Computed values

| Crystal | System | Theory | Remark | ⁹¹Zr quadrupole coupling constant C_Q [MHz] | Site spin magnetisation (Voronoi-cell integration) [electrons] |
|---|---|---|---|---|---|
| monoclinic zirconium(IV) oxide | Be_Zr, charge -1, spin 1/2, about C1 symmetry, nucleus: Zr with 7 O at 2.03 to 2.38 Å, 2.12 Å from the atom with the most spin | DD-PBE0 on HSE06 geometries | this charge is never the stable one | -34.8 | -0.016 |